Calculated properties

r²SCAN run on LiLuO2 (R-3m, #166) finished: formation energy = -3.1 eV/atom
r²SCAN run on delafossite TmAgO2 finished: formation energy = -2.6 eV/atom
r2SCAN+rVV10 run on CsScO2 (P63/mmc, #194) finished: formation energy = -2.9 eV/atom
r²SCAN run on YNi4In (F-43m) finished: formation energy = -0.4 eV/atom
GGA-PBE run on La2ThN3 (P-3m1, #164) finished: formation energy = -1.4 eV/atom
r²SCAN run on Rb2Sn2O3 (C2/m) finished: formation energy = -1.6 eV/atom
r²SCAN run on Ca2Rh2Al (Immm, #71) finished: formation energy = -0.7 eV/atom
r²SCAN run on cubic perovskite SrTaO3 (Pm-3m, #221) finished: formation energy = -3.1 eV/atom